Calculated properties

Cd2SeTe(11-20) surface [P3m1, trigonal], 8.9 Å film; PBEsol; mean NN distance 2.642 Å; slab thickness d between the centres of the outermost atoms 7.461 Å; minimum atomic pair distance r_min 2.571 Å
AlBN2 [Cm], (010) surface, 4.1 Å film; PBEsol; mean NN distance 1.566 Å; slab thickness d between the centres of the outermost atoms 2.876 Å; minimum atomic pair distance r_min 1.443 Å
rhombohedral graphite (C), 2D slab, 4 layers; rev-vdW-DF2; mean NN distance 1.423 Å
KMgAs(100) surface [P4/nmm, tetragonal], 9.2 Å film; PBE; mean NN distance 2.882 Å; slab thickness d between the centres of the outermost atoms 7.078 Å; minimum atomic pair distance r_min 2.588 Å
Li2CuO2 [Immm], (010) surface, 7.4 Å film; PBE; mean NN distance 1.916 Å; slab thickness d between the centres of the outermost atoms 5.658 Å; minimum atomic pair distance r_min 1.852 Å
Na3Ag2Cl5(11-20) surface [R-3m, rhombohedral], 4.0 Å film; PBE; mean NN distance 2.615 Å; slab thickness d between the centres of the outermost atoms 2.373 Å; minimum atomic pair distance r_min 2.576 Å
TiMoC(100) surface [I-4m2, tetragonal], 4.2 Å film; r2SCAN; mean NN distance 2.052 Å; slab thickness d between the centres of the outermost atoms 2.605 Å; minimum atomic pair distance r_min 2.000 Å
CsCl-type ScAg(110) surface, 9.7 Å film; PBE; mean NN distance 2.885 Å; slab thickness d between the centres of the outermost atoms 7.256 Å; minimum atomic pair distance r_min 2.861 Å
rock-salt InN(110) surface, 6.7 Å film; PBE; mean NN distance 2.234 Å; slab thickness d between the centres of the outermost atoms 4.886 Å; minimum atomic pair distance r_min 2.202 Å
VNiSi [F-43m], (110) surface, 9.6 Å film; PBEsol; mean NN distance 2.298 Å; slab thickness d between the centres of the outermost atoms 7.809 Å; minimum atomic pair distance r_min 2.251 Å
K2PdF4 [I4/mmm], (001) surface, 19.2 Å film; PBEsol; mean NN distance 2.249 Å; slab thickness d between the centres of the outermost atoms 16.94 Å; minimum atomic pair distance r_min 2.050 Å
stishovite (SiO2), (110)-oriented surface, 14.8 Å film; PBEsol; mean NN distance 1.741 Å; slab thickness d between the centres of the outermost atoms 14.26 Å; minimum atomic pair distance r_min 1.672 Å
WC-type NbN(11-20) surface [P-6m2, hexagonal], 8.8 Å film; PBEsol; mean NN distance 2.142 Å; slab thickness d between the centres of the outermost atoms 7.151 Å; minimum atomic pair distance r_min 2.045 Å
InTaO2S2(100) surface [Cmmm, orthorhombic], 6.8 Å film; PBE; mean NN distance 2.077 Å; slab thickness d between the centres of the outermost atoms 6.611 Å; minimum atomic pair distance r_min 1.805 Å
FeTeS(100) surface [Pmn21, orthorhombic], 9.0 Å film; PBEsol (remark: doubtful); mean NN distance 2.236 Å; slab thickness d between the centres of the outermost atoms 7.571 Å; minimum atomic pair distance r_min 2.083 Å
W(110) surface, 9.0 Å film; PBEsol; mean NN distance 2.672 Å; slab thickness d between the centres of the outermost atoms 6.559 Å; minimum atomic pair distance r_min 2.672 Å
delafossite CuInO2 [R-3m], (11-20) surface, 9.9 Å film; PBEsol; mean NN distance 1.894 Å; slab thickness d between the centres of the outermost atoms 8.273 Å; minimum atomic pair distance r_min 1.801 Å
Tl3Pb [P63/mmc], (0001) surface, 5.6 Å film; LDA; mean NN distance 3.332 Å; slab thickness d between the centres of the outermost atoms 2.932 Å; minimum atomic pair distance r_min 3.319 Å
Si3C2Ge [I-4m2], (100) surface, 4.9 Å film; PBE; mean NN distance 1.961 Å; slab thickness d between the centres of the outermost atoms 4.674 Å; minimum atomic pair distance r_min 1.833 Å
TaNbN2 [P-6m2], (11-20) surface, 5.9 Å film; PBEsol; mean NN distance 2.098 Å; slab thickness d between the centres of the outermost atoms 4.206 Å; minimum atomic pair distance r_min 2.032 Å
Nb4V2C3(110) surface [C2/m, monoclinic], 6.0 Å film; PBE; mean NN distance 2.061 Å; slab thickness d between the centres of the outermost atoms 5.248 Å; minimum atomic pair distance r_min 1.985 Å
NaCl, slab cut parallel to the (110) plane, about 8 Å thick, with Ag for the outermost Na; PBE; mean NN distance 2.682 Å; distance between the outermost atomic planes 6.088 Å; d_NN between a substituted site and the rest of the film 2.662 Å
RuIrGeSi(110) surface [P4mm, tetragonal], 10.3 Å film; PBEsol; mean NN distance 2.496 Å; slab thickness d between the centres of the outermost atoms 8.576 Å; minimum atomic pair distance r_min 2.407 Å
orthorhombic Sb2Se3 [Pnma], sheet, 1 layer; rev-vdW-DF2; mean NN distance 2.726 Å; distance between the outermost atomic planes 6.250 Å; lattice parameter a 4.012 Å; lattice parameter b 9.840 Å